Computed values

Calculations on GeNb2O6 in #15 with r2SCAN shifted to the HSE06 gap yield a n(0) of 2.39, an ε_∞ of 5.71, a 589 nm refractive index of 2.55, a birefringence in the long-wavelength limit of 0.194, an optical anisotropy Δn (589 nm) of 0.294 and a V_d of 8.9.
Calculations on C10H10Cl10Cu3N2 in P-1 with r2SCAN+rVV10 shifted to the HSE06 gap yield a n(0) of 1.83, an ε_∞ of 3.33, a 589 nm refractive index of 1.89, a birefringence in the long-wavelength limit of 0.391, an optical anisotropy Δn (589 nm) of 0.472 and a V_d of 15.
Calculations on K2PbI2F2 in #139 with r2SCAN+rVV10 shifted to the HSE06 gap yield a n(0) of 1.90, an ε_∞ of 3.60, a 589 nm refractive index of 1.97, a birefringence in the long-wavelength limit of 0.299, an optical anisotropy Δn (589 nm) of 0.367 and a V_d of 18.
Calculations on K3Sc3TcO8 in #166 with r2SCAN shifted to the HSE06 gap yield a n(0) of 1.89, an ε_∞ of 3.56, a 589 nm refractive index of 1.92, a birefringence in the long-wavelength limit of 0.139, an optical anisotropy Δn (589 nm) of 0.156 and a V_d of 32.
With r2SCAN+rVV10 shifted to the HSE06 gap, we obtain for Cs4PbO4 in #14 a n(0) of 1.86, an ε_∞ of 3.45, a 589 nm refractive index of 1.92, a birefringence in the long-wavelength limit of 0.022, an optical anisotropy Δn (589 nm) of 0.024 and a V_d of 17.
Calculations on CaCrB3O7 in #67 with r2SCAN+U shifted to the HSE06 gap yield a n(0) of 1.81, an ε_∞ of 3.27, a 589 nm refractive index of 1.83, a birefringence in the long-wavelength limit of 0.099, an optical anisotropy Δn (589 nm) of 0.108 and a V_d of 55.
Calculations on AgAlTeSe in I212121 with r2SCAN+rVV10 shifted to the HSE06 gap yield a n(0) of 2.59, an ε_∞ of 6.70, a 589 nm refractive index of 2.87, a birefringence in the long-wavelength limit of 0.046, an optical anisotropy Δn (589 nm) of 0.038 and a direct absorption onset at α = 1 μm⁻¹ of 2.16 eV.
With r2SCAN shifted to the HSE06 gap, we obtain for Ca2ZnIrO6 in #12 a n(0) of 2.56, an ε_∞ of 6.54, a 589 nm refractive index of 3.31, a birefringence in the long-wavelength limit of 0.102, an optical anisotropy Δn (589 nm) of 0.495 and a direct absorption onset at α = 1 μm⁻¹ of 1.98 eV.
With r2SCAN+rVV10 shifted to the HSE06 gap, we obtain for Mg2Al2Te2S3 in P-3m1 a n(0) of 2.39, an ε_∞ of 5.72, a 589 nm refractive index of 2.52, a birefringence in the long-wavelength limit of 0.056, an optical anisotropy Δn (589 nm) of 0.075 and a V_d of 15.
With r2SCAN+rVV10 shifted to the HSE06 gap, we obtain for K2YPuS4 in #10 a n(0) of 2.17, an ε_∞ of 4.71, a 589 nm refractive index of 2.33, a birefringence in the long-wavelength limit of 0.188, an optical anisotropy Δn (589 nm) of 0.307 and a direct absorption onset at α = 1 μm⁻¹ of 2.32 eV.
Calculations on Sr3Al2Bi4 in #15 with r2SCAN shifted to the HSE06 gap with spin–orbit coupling yield a n(0) of 4.22, an ε_∞ of 17.8, a 589 nm refractive index of 3.97, a birefringence in the long-wavelength limit of 0.871, an optical anisotropy Δn (589 nm) of 0.284 and a direct absorption onset at α = 1 μm⁻¹ of 0.24 eV.
Calculations on CsBiMo2O8 in #147 with r2SCAN shifted to the HSE06 gap yield a n(0) of 1.87, an ε_∞ of 3.51, a 589 nm refractive index of 1.93, a birefringence in the long-wavelength limit of 0.006, an optical anisotropy Δn (589 nm) of 0.002 and a V_d of 23.